| compound | space group | functional | surface energy [J/m²] |
|---|---|---|---|
| Zr2V2C3 (201) | C2/m | r2SCAN | 2.37 |